DFT results

compound; symmetry; system; method; energy released by reactive uptake of O2 in the random-phase approximation [eV per molecule]
Cu3TaSe3S; R3m; -; the RPA on a reaction (on r2SCAN's orbitals); 5.51
LiCuIn2Te4; I-4; reaction: uptake_O2; the RPA on a reaction (on r2SCAN's orbitals); 4.89